With r2SCAN, we obtain for NbAl3 (I4/mmm) (D022 structure, in tension along [101], other stresses relaxed) a strain energy (at 1% tensile strain) of 1.3 meV/atom, a strain energy (at 2.5% tensile strain) of 7.9 meV/atom, a strain energy (at 5% tensile strain) of 29.6 meV/atom, a strain energy (at 7.5% tensile strain) of 62.5 meV/atom, a strain energy (at 10% tensile strain) of 104.1 meV/atom and a strain energy (at 12.5% tensile strain) of 151.9 meV/atom.
With r2SCAN, we obtain for orthorhombic hafnium(IV) oxide (No. 29) (polar orthorhombic structure with a > c > b, pulled along [100], all other stress components relaxed to zero) a strain energy (at 1% tensile strain) of 1.1 meV/atom, a strain energy (at 2.5% tensile strain) of 6.8 meV/atom, a strain energy (at 3.8% tensile strain) of 14.4 meV/atom, a strain energy (at 4.4% tensile strain) of 18.9 meV/atom and a strain energy (at 5% tensile strain) of 23.6 meV/atom.
Calculations on GaSb (F-43m) (in biaxial tension in (110), equal strains in the plane, free along its normal) with r2SCAN yield a strain energy (at 0.8% biaxial strain) of 1.3 meV/atom, a strain energy (at 2% biaxial strain) of 8.2 meV/atom, a strain energy (at 4% biaxial strain) of 31.6 meV/atom, a strain energy (at 6% biaxial strain) of 68.2 meV/atom, a strain energy (at 8% biaxial strain) of 115.8 meV/atom and a strain energy (at 10% biaxial strain) of 172.5 meV/atom.
With r2SCAN, we obtain for cubic zirconium(III) nitride (No. 225) ((001)[100] shear loading, all other σ_ij = 0) a strain energy (at 35% shear strain) of 542.6 meV/atom.
Calculations on an ordered alloy with Mg on 1 of 16 Cu sites in Cu (Fm-3m) (neutral Cu15Mg cell of symmetry Im-3m, in tension along [110], other stresses relaxed) with r2SCAN yield a strain energy (at 8.1% tensile strain) of 19.1 meV/atom, a strain energy (at 8.8% tensile strain) of 21.0 meV/atom and a strain energy (at 10% tensile strain) of 24.4 meV/atom.
Calculations on cubic cobalt monosilicide (No. 198) (B20 structure, shear strain on (001) in the [100] direction, with all other stresses relaxed) with r2SCAN yield a strain energy (at 1.4% shear strain) of 0.8 meV/atom, a strain energy (at 3.5% shear strain) of 5.3 meV/atom, a strain energy (at 7% shear strain) of 21.3 meV/atom, a strain energy (at 10.5% shear strain) of 47.1 meV/atom, a strain energy (at 14% shear strain) of 81.1 meV/atom and a strain energy (at 17.5% shear strain) of 121.1 meV/atom.
Calculations on cubic cadmium(II) selenide (No. 216) ((111)[11-2] shear loading, all other σ_ij = 0) with r2SCAN yield a strain energy (at 42% shear strain) of 99.9 meV/atom, a strain energy (at 45.5% shear strain) of 112.4 meV/atom, a strain energy (at 47.2% shear strain) of 118.4 meV/atom and a strain energy (at 49% shear strain) of 124.1 meV/atom.
With r2SCAN, we obtain for monoclinic Sn4Ni3 (No. 12) (Ni3Sn4-type structure, axes b < c < a, β = 105°, in shear on (001) along [010], other stresses relaxed) a strain energy (at 17% shear strain) of 97.3 meV/atom, a strain energy (at 17.5% shear strain) of 102.6 meV/atom, a strain energy (at 17.9% shear strain) of 107.3 meV/atom, a strain energy (at 18.4% shear strain) of 110.7 meV/atom, a strain energy (at 19.2% shear strain) of 114.2 meV/atom and a strain energy (at 21% shear strain) of 119.8 meV/atom.
Calculations on tetragonal zirconium trialuminide (No. 139) (DO₂₃, stretched along [100] with transverse and shear stresses relaxed) with r2SCAN (remark: past the first instability in r2SCAN) yield a strain energy (at 12.5% tensile strain) of 139.6 meV/atom, a strain energy (at 15% tensile strain) of 190.5 meV/atom, a strain energy (at 17.5% tensile strain) of 244.2 meV/atom, a strain energy (at 20% tensile strain) of 299.7 meV/atom and a strain energy (at 21.2% tensile strain) of 327.6 meV/atom.
With r2SCAN, we obtain for NbN (Fm-3m) (in shear on (111) along [-1-12], other stresses relaxed) (remark: in r2SCAN the structure is unstable, or nearly so, even before it's strained) a strain energy (at 21% shear strain) of 196.1 meV/atom, a strain energy (at 24.5% shear strain) of 248.2 meV/atom, a strain energy (at 28% shear strain) of 302.2 meV/atom, a strain energy (at 29.9% shear strain) of 331.2 meV/atom, a strain energy (at 31.5% shear strain) of 354.3 meV/atom and a strain energy (at 33.2% shear strain) of 378.5 meV/atom.
With r2SCAN, we obtain for CuI (F-43m) (in tension along [110], other stresses relaxed) (remark: past the first instability in r2SCAN) a strain energy (at 17.5% tensile strain) of 82.7 meV/atom, a strain energy (at 20% tensile strain) of 100.6 meV/atom, a strain energy (at 22.5% tensile strain) of 118.1 meV/atom and a strain energy (at 25% tensile strain) of 135.0 meV/atom.
With r2SCAN, we obtain for V2AlC (P63/mmc) (MAX-phase structure, in shear on (0001) along [2-1-10], other stresses relaxed) a strain energy (at 15.8% shear strain) of 119.9 meV/atom and a strain energy (at 17.5% shear strain) of 138.7 meV/atom.